Calculated properties

* the reaction SiHI* → SiI* + H* on Si-terminated Mo5Si3(110): r²SCAN+rVV10//rev-vdW-DF2 (remark: the same calculation in rev-vdW-DF2 missed its lab check) activation barrier from the adsorbed reactant 0.44 eV
* amorphous In-Ga-Zn-O (In:Ga:Zn = 5:1:6), O atom (bonded to 1 Ga and 3 Zn; 3.35 Å from the defect) at an O vacancy holding one H (charge -1; as H on metal; the missing O was bonded to 2 In and 2 Zn; nearest metals Zn at 2.0 Å, Zn at 2.1 Å, In at 2.1 Å, In at 2.3 Å and In at 3.7 Å): DFT (r2SCAN) (remark: not checked against measurements; a learned potential made the glass; metals trap two of the electrons, and in HSE06 such forms are almost never as stable as charge +1; includes a lasting rearrangement of the glass; without the cell's charged background, about 0.2 eV higher per unit of positive charge; with the core hole its sign may differ) initial-state O 1s binding-energy shift (relative to its element's mean in the defect-free film) 0.25 eV, initial-state O 1s binding-energy shift (relative to the same atom without the defect) 0.10 eV
* amorphous InGaZnO4 of low density (5.24 g/cm³), O atom (bonded to 1 In and 2 Ga; 2.41 Å from the defect) at an O vacancy (charge 0; the missing O was bonded to 2 In, 1 Ga and 1 Zn; nearest metals Ga at 1.6 Å, Zn at 1.7 Å, In at 2.5 Å, In at 3.2 Å and Ga at 3.8 Å): DFT (r2SCAN) (remark: not checked against measurements; a learned potential made the glass; with the core hole its sign may differ) initial-state O 1s binding-energy shift (relative to its element's mean in the defect-free film) 0.20 eV, initial-state O 1s binding-energy shift (relative to the same atom without the defect) -0.05 eV
* isolated neutral Si–Ni atom pair, lowest unrestricted SCF solution located: scalar-relativistic r²SCAN expectation value of S² (0.5 Å apart) 2.01, expectation value of S² (0.6 Å apart) 2.01, expectation value of S² (0.7 Å apart) 2.01, expectation value of S² (0.8 Å apart) 2.07, expectation value of S² (0.9 Å apart) 2.01, expectation value of S² (1 Å apart) 2.01
* O vacancy near the amorphous Al₂O₃/amorphous In₃GaZn₂O₈ interface, 0.4 Å into the amorphous Al2O3 from interface 2, total charge +1, reaction: H in the O vacancy → the vacancy + H on a nearby anion: DFT (r2SCAN) (remark: one path at one site in one model; not checked against measurements) forward barrier 1.69 eV
* rearranged surface-fluorinated m-HfO₂(-111) slab bearing F, with a further 2 F substituted for each of 3.1 O atoms per nm², 1.31 nm^2 surface supercell: r²SCAN+rVV10 (remark: a rebuilt layer, which a real surface needn't reach) number of broken back bonds in the cell 3
* polar orthorhombic ZrO₂ (space group 29) with a cation-site Ti fraction of 6.25%, εxx = εyy = +1% referred to the polar phase's (001) plane, this phase's own lowest-energy orientation, one SQS realization, Zr₃₀Ti₂O₆₄: r²SCAN+rVV10 volume per cation site 33.97 Å³, mean in-plane stress (positive if tensile) 2.2 GPa
* 4H-SiC, complex formed by vanadium substituting for Si and antisite Si on the C sublattice, 4H polytype, charge +1, C3v symmetry, atom: the defect's Si, with 3 Si and 1 V as neighbours: DFT (r2SCAN) single-atom (Einstein) wavenumber (stiffest axis, with all other atoms held) 466 cm-1, single-atom (Einstein) wavenumber (middle axis, with all other atoms held) 459 cm-1, single-atom (Einstein) wavenumber (softest axis, with all other atoms held) 457 cm-1
* polar Pca2₁ phase of HfO₂ with 6.25 cat.% B and compensating vacancies on 1.56% of O sites, fully relaxed, one Hf₃₀B₂O₆₃ special quasirandom structure (SQS), single-domain, x_1 along the long axis and x_3 along P, with P referenced to fluorite: hybrid DFT (HSE06) (remark: not checked against measurements) piezoelectric constant d33 -1.6 pm/V, piezoelectric constant d31 -4.3 pm/V, piezoelectric constant d32 -1.9 pm/V, piezoelectric constant d15 -2.9 pm/V, piezoelectric constant d24 4.4 pm/V, piezoelectric constant d33,f of a clamped film (along c) -3.18 pm/V
* Mo₃Si [Pm-3n], F hopping between interstitial positions: PBEsol + harmonic transition-state theory on rescaled r²SCAN geometries and vibrations (remark: not checked against measurements; most of the impurity would be trapped at vacancies, so a measured diffusivity would be lower) log10 of the diffusivity in m²/s (100 °C) -10.2, log10 of the diffusivity in m²/s (400 °C) -8.8, log10 of the diffusivity in m²/s (800 °C) -8.2, activation energy of diffusion (Arrhenius slope at 400 °C) 0.23 eV, log10 of the diffusion prefactor D0 in m²/s (400 °C) -7.1
* first intermediate of Si-N bond cleavage by HF in the silicon nitride cluster model Si(NHSiH₃)₂(NH₂)-NHSiH₃ in water, 3 further explicit waters, etchant at 1 mol/L, associative path; at this point: adduct: B3LYP-D4/C-PCM Si-N distance (bond to the leaving group) 1.763 Å, Si-F distance (new bond) 1.747 Å, angle between the new bond and the bond to the leaving group 89 degrees
* amorphous In-Ga-Zn-O (In:Ga:Zn = 4:1:1), O atom (bonded to 3 In and 1 Ga; 2.63 Å from the defect) at interstitial H (charge +1; as a hydroxyl; nearest metals Zn at 2.4 Å, In at 2.5 Å, In at 2.6 Å, In at 2.7 Å and In at 2.7 Å): LAK on r²SCAN geometries (remark: such values missed their lab check; a learned potential made the glass) quadrupole coupling C_Q of ¹⁷O 2.66 MHz
* wurtzite ZnO [P63mc], vacancy of Zn, net spin 2 μB at charge 0 and 1 μB at charge -1: hybrid DFT (HSE06) (remark: the carrier changes its orbital on the way; such barriers missed their lab check, and real ones can be far lower) Marcus capture barrier (electron capture at charge 0) 0.53 eV, Marcus capture barrier (hole capture at charge -1) 0.01 eV
* amorphous Si₃N₄, surface groups: 4.3 NH₂/nm² + 4.3 NH/nm², full inhibitor layer of pivalic acid (bound by tBuCOOH + NH2* → C5H9O2* + NH3), 1.16 nm² periodic slab, molecular surface concentration 3.4 nm⁻²: r²SCAN+rVV10 (remark: one patch of a glass that a learned potential made; the slab has a lower form) mean length of the O-Si bonds to the surface 1.69 Å, mean Bader charge of a molecule's largest adsorbed fragment -0.86 e, change in the cell's dipole moment from the uninhibited surface (positive if its positive end points outward) -0.33 e Å
* gaseous Pt(OAc)⁻, singlet, rearranged, anion of: (acetato)platinum: ωB97X-D3(BJ) shortest Pt-O distance 1.963 Å
* gaseous Cr(C6H6)2, from the crystal with space group Pa-3, 4 formula units per primitive cell: r²SCAN on an unrelaxed geometry taken from a crystal energy of the S = 1 state relative to the S = 0 state 146 kJ/mol, energy of the S = 2 state relative to the S = 0 state 383 kJ/mol